Calculated properties

SrAs2O6 in P-31m, interstitial As, in the growth that favours it most
functional: r2SCAN with HSE06 band edges
ΔE$_{f}$(q = +5) with the Fermi energy at the VBM: -7.40 eV
ΔE$_{f}$(q = +4) with the Fermi energy at the VBM: -5.44 eV
ΔE$_{f}$(q = +3) with the Fermi energy at the VBM: -4.19 eV
ΔE$_{f}$(q = +2) with the Fermi energy at the VBM: -1.10 eV
ΔE$_{f}$(q = +1) with the Fermi energy at the VBM: 1.21 eV
ΔE$_{f}$(q = 0) with the Fermi energy at the VBM: 5.19 eV

Ca$_{2}$Al$_{2}$Sn$_{2}$O$_{9}$ in Pbcn, substitutional Sb on the Sn site, Δμ at the growth limit of lowest defect ΔH$_{f}$
functional: r2SCAN with HSE06 band edges
ΔE$_{f}$(q = +1) with the Fermi energy at the VBM: -3.14 eV
ΔE$_{f}$(q = -1) with the Fermi energy at the VBM: 5.31 eV

Sr$_{2}$MgTeO$_{6}$ in C2/m, vacant Te site, Δμ at the growth limit of lowest defect ΔH$_{f}$
functional: r2SCAN with HSE06 band edges
ΔE$_{f}$(q = -3) with the Fermi energy at the VBM: 15.66 eV
ΔE$_{f}$(q = -4) with the Fermi energy at the VBM: 18.67 eV
ΔE$_{f}$(q = -5) with the Fermi energy at the VBM: 21.59 eV
ΔE$_{f}$(q = -6) with the Fermi energy at the VBM: 25.28 eV

BaSr$_{4}$Au$_{2}$O$_{8}$ in I4/mmm, antisite Ba on the Sr sublattice, Δμ at the growth limit of lowest defect ΔH$_{f}$
functional: r2SCAN with HSE06 band edges
ΔE$_{f}$(q = 0) with the Fermi energy at the VBM: 0.38 eV

AlN (aluminum nitride) in Fm-3m, substitutional Ni on the Al site, Δμ at the growth limit of lowest defect ΔH$_{f}$
functional: r2SCAN with HSE06 band edges
ΔE$_{f}$(q = +1) with the Fermi energy at the VBM: 1.02 eV
ΔE$_{f}$(q = 0) with the Fermi energy at the VBM: 2.34 eV
ΔE$_{f}$(q = -1) with the Fermi energy at the VBM: 3.88 eV
ΔE$_{f}$(q = -2) with the Fermi energy at the VBM: 8.49 eV
ΔE$_{f}$(q = -3) with the Fermi energy at the VBM: 14.05 eV

CdGeN$_{2}$ (cadmium germanium nitride) in I-42d, vacant Ge site, at the chemical potentials of the host's decomposition phases
functional: r2SCAN with HSE06 band edges
ΔE$_{f}$(q = +4) with the Fermi energy at the VBM: 1.82 eV
ΔE$_{f}$(q = +3) with the Fermi energy at the VBM: 2.37 eV
ΔE$_{f}$(q = +2) with the Fermi energy at the VBM: 2.84 eV
ΔE$_{f}$(q = 0) with the Fermi energy at the VBM: 6.18 eV
ΔE$_{f}$(q = -1) with the Fermi energy at the VBM: 8.43 eV

CdSe (cadmium selenide) in P6$_{3}$mc, interstitial Cd, Δμ at the growth limit of lowest defect ΔH$_{f}$
functional: r2SCAN+rVV10 with HSE06 band edges
remark: further charges may be stable
ΔE$_{f}$(q = +2) with the Fermi energy at the VBM: -1.04 eV
ΔE$_{f}$(q = +1) with the Fermi energy at the VBM: 0.44 eV
ΔE$_{f}$(q = 0) with the Fermi energy at the VBM: 1.98 eV

rhombohedral germanium telluride, Cu in an interstitial position, Δμ at the growth limit of lowest defect ΔH$_{f}$
functional: r2SCAN+rVV10 with HSE06 band edges
ΔE$_{f}$(q = +1) with the Fermi energy at the VBM: 1.06 eV
ΔE$_{f}$(q = 0) with the Fermi energy at the VBM: 1.78 eV
ΔE$_{f}$(q = -1) with the Fermi energy at the VBM: 2.74 eV